First-principles data

Crystal & System & Functional & Adsorbate Si–H bond length [Å] \\
\hline
SiH$_{4}$ adsorbed on the Si-terminated NiSi$_{2}$(111) surface pre-covered by 7.8 Cl nm⁻² & slab cell with a surface area of 1.15 nm² & rev-vdW-DF2 & 1.49 \\